First-principles data

the reaction Si3H8* + I* → SiH3SiH2SiH2* + HI* on Si-terminated hexagonal MoSi2(10-11) by r²SCAN+rVV10//rev-vdW-DF2 (remark: the same calculation in rev-vdW-DF2 missed its lab check; the surface itself rearranges; the barrier may be too low, as DFT didn't follow the whole path) → activation barrier from the separately adsorbed reactants 1.30 eV
reaction EtCpH* → (EtCp)* + H* on Ni/Si-terminated NiSi(111) precovered with 1.9 (EtCp) per nm², 1.54 nm² cell, EtCpH: 1-ethylcyclopentadiene by harmonic transition-state theory on RPBE//rev-vdW-DF2 (remark: the reactant is unbound in this method, so this means little) → log10 of the forward rate constant in s⁻¹ (200 °C) 11.0, log10 of the forward rate constant in s⁻¹ (300 °C) 11.5, log10 of the forward rate constant in s⁻¹ (400 °C) 11.9
AlP (F-43m) with Mg on 6.25% of the Al sites (1.5×10²¹ cm⁻³), periodic array of neutral dopants, at the undoped r2SCAN lattice, no spin-orbit coupling by LAK on r²SCAN geometries (remark: the same calculation in HSE06 missed its lab check) → optical effective mass of the holes 0.770 m_e, unscreened plasma energy 1.65 eV
2H-MoTe₂ (P63/mmc) substitutionally doped with phosphorus to 4.1×10²⁰ cm⁻³ (1.56% of the tellurium sites), non-SOC calculation, bulk layered phase, ordered array of charge-neutral dopants, undoped lattice constants from r2SCAN+rVV10 by TASK on r²SCAN+rVV10 geometries (remark: not checked against measurements; its carriers are neither clearly free nor bound) → magnetic moment per dopant 0.98 μB, magnetic moment on P 0.18 μB, magnetic moment on P's neighbors 0.22 μB
the reaction Ir(hfac)(CO)2* → Ir(CF3C(O)CC(CF3)O)(CO)2* + H* on Ir(111) precovered with 11.2 Al per nm², 1.61 nm² cell, hfac: hexafluoroacetylacetonate by harmonic transition-state theory on r²SCAN+rVV10//rev-vdW-DF2 (remark: the same calculation in rev-vdW-DF2 missed its lab check on clean surfaces' barriers; the surface itself rearranges; it may split as it lands; the layer rearranges into a higher form than its reference, and a lower one may exist; the search may have missed a lower arrangement of the layer; only an estimate, as no saddle converged; may be too fast, as any rise to the separated fragments isn't counted; further bonds break past the saddle) → log10 of the forward rate constant in s⁻¹ (200 °C) -10.8, log10 of the forward rate constant in s⁻¹ (300 °C) -6.5, log10 of the forward rate constant in s⁻¹ (400 °C) -3.5
TaN(100) (cubic, clean, distorted), N atom (in C6H18N3Sn; bonded to 2 C and Sn) of reacted Sn(NMe2)4 (split into C6H18N3Sn (on Ta) and C2H6N (on Ta)), adsorption density 0.65 nm⁻² by r²SCAN+rVV10 (remark: the thin slab distorts; the surface is metastable, as it has a lower form; other products may be lower) → shortest bond length N-C 1.44 Å, longest bond length N-C 1.45 Å, bond length N-Sn 2.05 Å, height above the adsorbate-free surface's top heavy atom 4.0 Å
ZrHfO₄ (Pc), S_O center, O position, neighbour shell 1 Hf + 2 Zr averaging 2.11 Å, spin moment 0 μB at q = 0, 1 μB at q = -1, metastable at q = 0 by HISS (remark: from an extrapolated curve; such barriers missed their lab check, and real ones can be far lower) → classical capture barrier from the configuration-coordinate curves (electron capture at charge 0) 0.03 eV, Marcus capture barrier (electron capture at charge 0) 0.04 eV
β-Si3N4(0001) with 6.0 NH2 and 6.0 NH per nm², etch step (*N)2(*NH)Si(OH) + H2O(g) + NH3(g) → (*N)2Si(OH)2···*NH2 + NH3(g) (H2O adding across the Si-N back bond (to *NH), with NH3 as the proton's relay), 1.50 nm² cell by HSE06-D3(BJ)//r²SCAN+rVV10 with a ωB97M-V cluster correction (remark: r2SCAN+rVV10 missed its lab check on barriers; a higher saddle may lie on the way; a lower path may exist; the saddle covers only a later part of the step) → activation barrier (from the adsorbed state) 2.79 eV, transition-state energy (relative to the separated reactants) 1.92 eV